PET-OMat-S+D3(BJ) (machine-learned potential) run on C₅H₁₃N₃O₃ in P1̄, -1% (001) biaxial strain finished: ΔE vs. the undeformed cell = 0.299 meV/atom, average in-plane stress (tensile positive) = -0.511 GPa
WC run on CaMg₅Se₆ in C2/m, -0.8% (100) biaxial strain finished: electron band mass = 0.34 mₑ